Within r2SCAN, inverse perovskite Tm3InN is found to have an average interband contribution to Im(ε) in the 800–2500 nm range of 2.8. CaLaRh2As2 [Imm2, orthorhombic] was studied in r2SCAN, where its average interband contribution to Im(ε) in the 800–2500 nm range equals 27.